First-principles data

LAK on r2SCAN geometries run on a-InGaZnO₄ obtained at a quenching rate of 3 K ps⁻¹, O atom (bonded to 3 In at 2.05 to 2.17 Å), defect-free, quenched sample 1 (remark: such values missed their lab check; a learned potential made the glass) finished: nuclear quadrupole coupling constant C_Q of ¹⁷O = 4.41 MHz